Simulation summary

Calculations on CdZn5S6 in R3 with r²SCAN yield a volume of 20.5 Å³/atom.